According to PBEsol, chemical (antisite) disorder in niobium trialuminide (I4/mmm) (D0₂₂ structure, long-range order parameter S = 0.75, with 1 for perfect order and 0 for a random alloy) has an RMS atomic displacement from lattice sites of 0.08 Å and a largest principal strain against the perfect crystal at equal volume (in any cell, uncertain by up to 2 points) of 2.6 %. According to ωB97X-D3(BJ), the gas-phase reaction MoH2Cp2 + Si(OH)(OSiH3)3 → MoHCp2(OH) + SiH(OSiH3)3 (second reactant: a molecular model of a lone silanol; surface modeled: silica) has an entropy of activation at 298 K and 1 bar (singlet pathway, from separated reactants) of -226.7 J/(mol K) and a ΔE_ZPE (singlet TS minus separated reactants) of 8.4 kJ/mol. According to ωB97M-V//r2SCAN+rVV10 with a CCSD(T) cluster correction, the reaction O-SiCl3* + H2O → O-SiCl2(OH)* + HCl (co-reactant's ligand exchange; following O-H* + SiCl4 → O-SiCl3* + HCl; the grafted Si is bonded to one O of the surface) on amorphous SiO₂ with 4.1 OH groups per square nanometer (1.45 nm² surface cell) (remark: r2SCAN+rVV10 missed its lab check on barriers; a higher saddle may lie on the way; one patch of a glass that a learned potential made) has an activation energy from the adsorbed state of 0.95 eV, a transition-state energy relative to the separated reactants of 0.44 eV and a reverse barrier from the adsorbed products of 0.93 eV. According to HISS, a defect pair of a N monovacancy and a Si monovacancy in β-silicon nitride (P6₃/m) (at the N site with 3 Si neighbors (average distance 1.73 Å), spin moment 3 μB in the +2 charge state and 2 μB in the +1 charge state) (remark: the same atoms are lower as another defect; the spin is unsure; this method missed its lab check) has a (2+/+) level relative to the valence band maximum of 0.95 eV and a (2+/+) level's depth below the conduction band minimum of 5.68 eV. According to DD-RSH-CAM, Mg on Hf's site in HfO2 (Pca21) has a shortest Mg–O bond length, q = -2 of 2.05 Å and an off-center displacement of Mg (charge state -2) of 0.12 Å. At the transition-state theory on r2SCAN+rVV10 level, tetrakis(dimethylamido)hafnium adsorbed on a full inhibitor layer of acetic acid (bound by AcOH + OH* → C2H3O2* + H2O; 3.4 per nm²) on amorphous WO3 with 4.1 OH per nm² (a model of tungsten's native oxide) (1.46 nm² cell) (remark: not checked against measurements; may be too low, as electrons probably enter the slab's coarsely sampled conduction band; one patch of a glass that a learned potential made; with estimated vibrations) shows a kB T² d ln k_des/dT for molecular desorption at 250 °C of 1.38 eV, a log10 of the pre-exponential factor for molecular desorption in s⁻¹ at 250 °C of 22.6, a log10 k_des (k_des in s⁻¹) for desorption of the intact molecule at 150 °C of 6.2, a log10 k_des (k_des in s⁻¹) for desorption of the intact molecule at 250 °C of 9.3 and a log10 k_des (k_des in s⁻¹) for desorption of the intact molecule at 350 °C of 11.5. At the rev-vdW-DF2//r2SCAN+rVV10 level, the etch step *MoOCl3 + *Cl → MoOCl4(g) (the Mo is an adatom, and takes Cl from the terrace) on Mo(110) with 0.9×10¹⁴ Cl/cm² on its terrace (1.12 nm² surface cell) (remark: not checked against measurements) shows a reaction energy including product desorption of 7.07 eV, a ΔE_rxn with the product adsorbed in its lowest-energy form found of 0.99 eV and a desorption energy of the gaseous product relative to its most stable adsorbed state found of 6.07 eV. According to r2SCAN, an O atom (bonded to 2 In and 2 Zn; 3.47 Å from the defect) at an O vacancy holding two H (charge 0; as two H on metals; the missing O was bonded to 3 In and 1 Ga; nearest metals Ga at 1.9 Å, In at 2.3 Å, In at 2.6 Å, In at 2.6 Å and Ga at 3.3 Å) in amorphous indium gallium zinc oxide with an atomic ratio of In:Ga:Zn = 2:1:2 (remark: not checked against measurements; a learned potential made the glass; with the core hole its sign may differ) has an initial-state O 1s core-level binding energy shift relative to the O average in the defect-free film of 0.31 eV and an initial-state O 1s core-level shift (CLS) from the same atom's binding energy in the pristine structure of 0.17 eV. At the r2SCAN level, an As monovacancy in zincblende gallium arsenide (lowest-energy configuration for each charge state) (remark: one charge would lose its carrier to a band) shows a (3+/+) level relative to the valence band maximum of -0.17 eV, a d(ET − EV)/dp, +3/+1 level of -102 meV/GPa and a pressure coefficient of the (+3/+1) transition level relative to the conduction band, as depth below the CBM of 213 meV/GPa. According to r2SCAN ΔSCF on r2SCAN+rVV10 geometries, a surface Ni atom (bonded to 4 Si, and to N of the adsorbate; level with the adsorbate-free surface's top heavy atom) beside adsorbed atomic N on clean NiSi(010) (Pnma setting, b the shortest axis) (adsorbed at an areal density of 0.89/nm²) (remark: its lab check passed, but had no case like this; the thin slab distorts; the surface is metastable, as it has a lower form) has a Ni 2p3/2 core-level shift with respect to the substrate line of -1.02 eV, a Ni 2p3/2 initial-state shift vs. the substrate line of -0.88 eV and a ΔBE_final(Ni 2p3/2) vs. substrate peak of -0.14 eV. According to r2SCAN with semicore states, an O atom (bonded to 1 In and 3 Zn at 1.95 to 2.15 Å) in amorphous In-Zn-O with In:Zn = 1:3 (defect-free, melt-quenched sample 2) (remark: such values missed their lab check; a learned potential made the glass) has a ¹⁷O QCC (C_Q) of 2.87 MHz. According to ωB97M-V//ωB97X-D3(BJ), the gas-phase dissociation Ga(NEt2)2⁻ → Ga(NEt2) + NEt2⁻ (remark: not checked against measurements) has an energy change on dissociation at 0 K of 1.93 eV.